Calculated properties

At the GGA-PBEsol level, BaCdOPo (space group P63mc) (remark: without LO-TO splitting) shows an ω_max(Γ) of 482 cm-1.